First-principles data

With DD-PBE0 on HSE06 geometries, we obtain for a carbon–vacancy defect pair (C_{B}–V_{B}) in h-BN (P6_3/mmc, #194) (at the measured lattice, charge -1, spin 1/2, about Cs symmetry, nucleus: B with 3 N at 1.39 to 1.47 Å, 1.39 Å from the atom with the most spin) an isotropic component of the boron-11 hyperfine interaction of -8.85 MHz, a ¹¹B anisotropic hyperfine constant b (A∥ = a + 2b) of 3.40 MHz, a C_Q(¹¹B) of 3.65 MHz and a Voronoi atomic spin population ρ of -0.004 electrons.